First-principles data

Crystal & Symmetry & Case & Theory & Remark & Result \\
\hline
B4N2PAs & P3m1 & - & SevenNet-0 (machine-learned potential) & doubtful: it relaxed to a cell whose proportions differ from the given one's by over 8%; without LO-TO splitting & highest-frequency Γ mode without LO–TO splitting 1073 1/cm \\
(11-20) GaInTe2 surface & R-3m, rhombohedral & 8.5 Å thick & PET-OMat-S (machine-learned potential) & - & surface energy γ 0.09 J m⁻² \\